| Formula | Space group | System | Theory | Remark | Result |
|---|---|---|---|---|---|
| manganese carbide Mn$_{5}$C$_{3}$ | I4/mcm | with the lattice vectors of Mn$_{5}$B$_{3}$ | PBEsol+DMFT | - | maximum instantaneous local moment of a d shell 2.374 Bohr magnetons; quasiparticle mass renormalisation 2.779 |
| NiAs-type PdTe | - | - | AM05 | - | DOS near E$_{F}$ (about ±0.2 eV) 0.514 states/eV per atom; mean Fermi velocity ⟨v$_{F}$⟩ 5.839 10⁵ m/s |
| CdI2-type VTe$_{2}$ | - | under uniaxial strain of +0.5% in the [0001] direction | rev-vdW-DF2 | - | DOS near E$_{F}$ (about ±0.2 eV) 0.737 states/eV per atom; mean Fermi velocity ⟨v$_{F}$⟩ 2.875 10⁵ m/s; spin polarisation near the Fermi level 5.39 %; largest atomic spin magnetic moment 0.782 Bohr magnetons; m$_{L}$ (most magnetic element) -0.010 Bohr magnetons; E(ε) − E(0) 0.045 meV/atom |
| Ag2CdSTe | P3m1 | on the lattice of Na2CdSTe | LDA | - | calculated band gap 0.00 eV |
| chromium fluoride CrF$_{6}$ | R-3 | at 6 GPa | r²SCAN50 | - | calculated minimum direct band gap 5.913 eV |
| francium zirconium titanium telluride Fr$_{8}$ZrTiTe$_{8}$ | Amm2 | - | r2SCAN | doubtful | direction-averaged hole mass m$_{h}$ (harmonic mean) 1.777 m_e |
| In4N2AsSb | P3m1 | - | PBEsol | - | average volume per atom 22.5 Å3/atom |
| Mg2PdGaO6 | R3 | - | r2SCAN | - | DOS near E$_{F}$ (about ±0.2 eV) 0.593 states/eV per atom |
| intermetallic Hf$_{3}$ZrCu$_{4}$ | P4/mmm | - | HLE17 | doubtful | net magnetic moment μ 0.18 μB/atom |
| MoSi2-type Cr$_{2}$Al | - | uniaxially strained by +2% along [100], zero transverse strain | r²SCAN+rVV10 | - | DOS near E$_{F}$ (about ±0.2 eV) 0.791 states/eV per atom; mean Fermi velocity ⟨v$_{F}$⟩ 2.962 10⁵ m/s; E(ε) − E(0) 5.659 meV/atom; stress along the uniaxial loading direction (positive for tension) 7.131 GPa |
| lead magnesium selenide Pb$_{2}$MgSe$_{3}$ | Immm | - | PET-OMat-S (machine-learned potential) | - | E$_{f}$ -0.74 eV/atom |
| Xe | Im-3m | - | r²SCAN+D3(BJ) | - | conduction-band effective mass 0.41 m_e |
| magnesium copper gallium selenide Mg$_{2}$CuGaSe$_{4}$ | I-4 | at 6 GPa | DD-r²SCANH | - | calculated minimum direct band gap 2.870 eV; median optical transition energy 7.401 eV |
| intermetallic Hf$_{6}$SnBi$_{2}$ | P-62m | under uniaxial strain of +1.5% in the [0001] direction | r²SCAN+D3(BJ) | - | DOS near E$_{F}$ (about ±0.2 eV) 0.345 states/eV per atom |
| Ag2Al2STe3 | P1 | P1 order with 42% unlike pairs | TASK | - | calculated band gap 2.36 eV |
| magnesium cobalt copper nitride Mg$_{2}$CoCuN$_{2}$ | Pmmm | - | HSE06 | - | largest atomic spin magnetic moment 1.743 Bohr magnetons |